Computed values

vapor-phase ligand metathesis of Ga(CH3)3 with BBr3 giving Ga(CH3)2Br and BBr2CH3; transition-state theory with Eckart tunneling on r2SCAN-D4//ωB97X-D3(BJ) (remark: not checked against measurements); log10 of the bimolecular rate constant in cm³/(molecule·s) at 100 °C (high-pressure limit): -17.9; log10 of the bimolecular rate constant in cm³/(molecule·s) at 200 °C (high-pressure limit): -17.2; log10 of the bimolecular rate constant in cm³/(molecule·s) at 300 °C (high-pressure limit): -16.8; log10 of the bimolecular rate constant in cm³/(molecule·s) at 400 °C (high-pressure limit): -16.4
wurtzite zinc oxide (P63mc), Ir-for-Zn substitution (IrZn), total magnetic moment 1 μB for q = +2 and 2 μB for q = +1; r²SCAN (remark: such values missed their lab check); reorganisation energy λ for q = +2, starting at the q = +1 equilibrium geometry: 0.89 eV; HR factor, q = +2, starting at the q = +1 geometry: 32; effective mode energy in charge state +2, one-dimensional +2/+1 configuration coordinate: 24 meV; effective mode energy in charge state +1, one-dimensional +2/+1 configuration coordinate: 22 meV
interstitial H in amorphous In-W oxide (In:W = 5:1), mean over samples; HISS + transition-state theory with r2SCAN prefactors (remark: a learned potential made the glass; the activation energy is too high, to judge by measurements on In-Ga-Zn oxides); log D (base 10, D in cm²/s) at 100 °C with EF pinned at the CBM and trapping in the -1 charge state: -21.4; log D (base 10, D in cm²/s) at 200 °C with EF pinned at the CBM and trapping in the -1 charge state: -17.1; log D (base 10, D in cm²/s) at 300 °C with EF pinned at the CBM and trapping in the -1 charge state: -14.2; log D (base 10, D in cm²/s) at 400 °C with EF pinned at the CBM and trapping in the -1 charge state: -12.3
amorphous InGaZnO4 with 6.9 OH per nm², band of the bend of OH bonded to two Zn (the lower in wavenumber of 2 such; one mode per cell) at the reacting site before the step O-H* + O-SiH2(NHtBu)* → (O)2SiH2* + tBuNH2 (earlier: SiH2(NHtBu)2 binds at O-H and loses NHtBu as tBuNH2), 1.2 nm² cell; r2SCAN+rVV10 (remark: not checked against measurements; one small patch, and a learned potential made the glass; less sure, as it couples to atoms that were held); infrared band strength per cell for out-of-plane polarisation: 0.1 km/mol
atomic Cl adsorbed on Co/Si-terminated CoSi(100) precovered with 2.6 acac per nm², 1.56 nm² cell, acac: acetylacetonate; rev-vdW-DF2 (remark: this method missed its lab check on clean surfaces); adsorbate binding energy (negative = attractive): -3.32 eV
bare (001)-oriented monoclinic ZrO2 surface, ordered monolayer of the carboxylic acid C5H10O2 (R-COOH → RCOO* + H*, R = butyl, H* on a surface anion), molecular coverage 2.48 nm⁻², 2 per periodic cell; rev-vdW-DF2 (remark: includes a rearrangement of the surface); number of gauche defects in the tails: 0 per cell; average number of bonds to the surface: 2 per molecule; mean bond length between adsorbate O and surface Zr: 2.20 angstrom
amorphous 3:2:1 indium-gallium-zinc oxide, O atom (neighbours Ga at 1.86 Å (which has 4 O), In at 2.16 Å (5 O), In at 2.46 Å (6 O); 2.06 Å from the defect) at an O vacancy (charge +2; the missing O was bonded to 2 In and 1 Ga; nearest metals Ga at 2.1 Å, In at 2.4 Å, In at 2.4 Å, In at 3.5 Å and Ga at 3.7 Å); LAK on r2SCAN geometries (remark: such values missed their lab check; a learned potential made the glass); ¹⁷O quadrupolar coupling constant C_Q: 5.49 MHz; asymmetry ηQ of the quadrupole coupling tensor: 0.33
Al(CH3)2ClF* + RuF4* → Ru(CH3)F4* + Al(CH3)ClF* on RuAl(110) (Al/Ru termination); harmonic transition-state theory on optB88-vdW//rev-vdW-DF2 (remark: the same calculation in rev-vdW-DF2 missed its lab check on barriers; an adsorbate has partly split; only an estimate, as no saddle converged; further bonds break past the saddle); common logarithm of the rate constant of the forward reaction in s⁻¹ per site, at 200 °C and unit coverages: 1.8; common logarithm of the rate constant of the forward reaction in s⁻¹ per site, at 300 °C and unit coverages: 3.9; common logarithm of the rate constant of the forward reaction in s⁻¹ per site, at 400 °C and unit coverages: 5.3
α-quartz SiO2(10-10) with 7.6 vicinal silanols per nm², after replacing 2.3 OH per nm² by F, reaction OH(surface) + 1/2 F2(g) → F(surface) + 1/2 O2(g) + 1/2 H2(g), lateral cell area of 1.31 nm²; rev-vdW-DF2//r2SCAN+rVV10 (remark: not checked against measurements); cumulative average reaction energy up to this coverage, starting from zero: -0.45 eV
amorphous indium-zinc oxide (1:2 In:Zn), In atom (bonded to 4 O; 3.42 Å from the defect) at interstitial H (charge -1; as H on metal; nearest metals Zn at 1.6 Å, In at 2.2 Å, Zn at 2.4 Å, In at 3.1 Å and Zn at 3.1 Å); LAK on r2SCAN geometries (remark: such values missed their lab check, which had only other elements; a learned potential made the glass; usually not the lowest form at this charge); ¹¹⁵In nuclear quadrupole coupling constant (C_Q): -173 MHz
amorphous In-Zn oxide (In:Zn = 1:1), O atom (neighbours Zn at 2.06 Å (which has 4 O), Zn at 2.17 Å (5 O), In at 2.22 Å (6 O), In at 2.29 Å (6 O), In at 2.29 Å (6 O)), defect-free, quenched sample 6; r²SCAN (remark: not checked against measurements; a learned potential made the glass); initial-state O 1s core-level binding energy shift relative to the O average in the defect-free film: -0.15 eV
CCCH2CH2CHO/Ir(100) adsorption system; r2SCAN+rVV10//rev-vdW-DF2 (remark: the same calculation in rev-vdW-DF2 missed its lab check); formation energy relative to CH4(g), H2O(g) and H2(g): 4.28 eV